Calculated properties

At the r2SCAN level, oxygen vacancy near the a-La₂O₃/a-HfO₂ interface (d = 2.2 Å from interface 2 into a-HfO₂, local coordination 4 × Hf) (remark: one site in one model; shallow levels aren't counted; the defect moves or rebonds away from this site; a lower structure may be missing) shows a most stable defect charge state with the Fermi energy at the amorphous La₂O₃ valence-band edge of 2 e and a stable defect charge for the Fermi level at the bottom of the conduction band of amorphous La₂O₃ of -2 e.